Simulation summary

Within PET-MAD-S 1.6 (machine-learned potential), CdSnSbBi (R3m, rhombohedral) is found to have a ΔEf of -0.03 eV atom⁻¹.